We ran GGA-PBEsol on Ca₂HfZrSbP₃ (Pm) (at 4 GPa) (remark: without LO-TO splitting) and found that its top optical phonon is 342 cm-1.
When ZnN₆ (C2) is calculated with GGA-PBEsol (remark: without LO-TO splitting), the top optical phonon is 2220 cm-1.
When Li₂Sr₂PSb (P6̄m2) is calculated with GGA-PBEsol, the lowest optical phonon at the zone centre (negative if imaginary) is 80.31 cm⁻¹.
When Hf3TaN3 (R3m) is calculated with HSEsol, the calculated band gap is 0.00 eV.
We ran r2SCAN+SOC on Pb₃Te₄ (R3̄m) (remark: doubtful: it includes the strain energy of another functional's geometry) and found that its energy of formation is -0.24 eV/atom.
When HfPtZn₂ (Fm3̄m) is calculated with GGA-PBEsol, the energy of formation is -0.49 eV/atom.
When defect chalcopyrite manganese gallium selenide (-1.2% biaxial strain in the (001) plane) is calculated with B3LYP, the net moment is 0.71 μB/atom.
When HfZrSe4 (C2/m) is calculated with LDA, the calculated band gap is 0.28 eV.
When Cu₂ZnSnS₃Se (P1) is calculated with GW (G0W0 from HSE06), the calculated smallest direct gap is 1.010 eV.
We ran r²SCAN on RbSr₂TaO₅ (Immm) and found that its lattice constant a is 4.017 Å, its lattice constant b is 6.286 Å, its lattice constant c is 11.46 Å, its density is 5.986 g/cm³ and its mean distance to the nearest neighbour is 2.222 Å.
When Ta₂NbCN₂ (Ama2) is calculated with HSE, the density of states within about 0.4 eV of the Fermi level is 0.173 states/eV per atom.
We ran HSE03 on Zr₄Ta₄SiGe₃ (Amm2) and found that its density of states within about 0.4 eV of the Fermi level is 0.420 states/eV per atom.